Calculated properties

tantalum sulfide TaS$_{2}$, two-dimensional (2D) nanosheet, two stacked monolayers, same orientation, sulfur above deeper-lying sulfur by PBE+D3(BJ) => density of states within about 0.2 eV of the Fermi level 0.488 states/eV per atom, binding energy of the two layers 0.558 J/m²